First-principles data

r²SCAN run on europium silver gold antimonide Eu₂AgAuSb₂ [P6̄m2] finished: energy of formation = -0.92 eV per atom